LDA predicts that Cl$_{6}$CrTi (C2) has a maximum site-projected spin moment of 2.855 μ_B.